Simulation summary

[DFT-r2SCAN] NaTiAlTaO6 in #146 (remark: doubtful): electron effective mass = 2.31 mₑ
[r²SCAN+D3(BJ)-ATM] Zr2Au2AlGa in #115: electron effective mass = 0.43 mₑ
[DFT-PBEsol] AgGaOS in #14: electron effective mass = 0.34 mₑ
[HISS] VTe2H in R3m, sheet, 1 layer: electron effective mass = 0.46 mₑ
[DFT-r2SCAN] Cu2HgSiS3Se in #8: electron effective mass = 0.15 mₑ
[SG4] K2HgTe2 in #12: electron effective mass = 0.32 mₑ
[DFT-r2SCAN] Tl2PtCl5Br in #107: electron effective mass = 0.62 mₑ
[DFT-r2SCAN] Li2Ga2SeTe3 in #5 (remark: doubtful): electron effective mass = 0.50 mₑ
[TASK] MgHgS2 in R-3m: electron effective mass = 0.36 mₑ
[r²SCAN+D3(BJ)] In2Al5GaTe2Se2S4 in Cm (remark: doubtful): electron effective mass = 0.44 mₑ
[DFT-PBEsol] Cs2MgCrH6 in #164 (remark: doubtful: the gap is so narrow that the bands may be inverted): electron effective mass = 4.08 mₑ
[DFT (LDA)] MgCd4S3Te2 in I-4m2: electron effective mass = 0.10 mₑ
[DFT-PBEsol] Zr3SnO8 in #71: electron effective mass = 0.60 mₑ
[DFT-PBEsol] CaAgAuSiS4 in #5: electron effective mass = 0.30 mₑ
[DFT (LDA)] RbLi2F3 in #71: electron effective mass = 0.56 mₑ
[DFT-r2SCAN] Rb2KRhCl6 in P-3m1 (remark: doubtful): electron effective mass = 1.59 mₑ
[MS2] CdMg2HgS3Se in #38: electron effective mass = 0.19 mₑ
[DFT-PBEsol] Mg2HgSe2Te in #36 (remark: doubtful): electron effective mass = 0.14 mₑ
[MS1] K2Li4LuScSb4 in C2/m (remark: doubtful): electron effective mass = 0.58 mₑ
[rVV10] InPbClI2 in #63, 2D slab, 2 layers: electron effective mass = 0.53 mₑ
[DFT-PBEsol] LiBa3SrB3N6 in #166: electron effective mass = 0.38 mₑ
[DFT-PBEsol] Al2SiSe in #122: electron effective mass = 0.35 mₑ
[DFT (LDA)] Mg6S4TeSe in #1: electron effective mass = 0.22 mₑ
[TASK] Al7BSb8 in #44: electron effective mass = 0.20 mₑ
[DFT-r2SCAN] ZrGeO4 in #14: electron effective mass = 0.80 mₑ
[DFT-r2SCAN] BaMgO2 in #129: electron effective mass = 0.52 mₑ
[DFT (LDA)] Hf2SnS4Se2 in #8, 2D slab, 2 layers: electron effective mass = 0.48 mₑ
[DFT-HSE06] BaBrI in #189: electron effective mass = 0.56 mₑ
[DFT-PBEsol] Ba2AlGa3O8 in #143: electron effective mass = 0.38 mₑ
[DFT-PBEsol] Ca2MgAsSb in #36: electron effective mass = 0.30 mₑ
[HSE06+D3] HfZr2S5Te in P1 (remark: doubtful): electron effective mass = 0.60 mₑ
[DFT-HSE06] CsBiSTe in #160: electron effective mass = 0.19 mₑ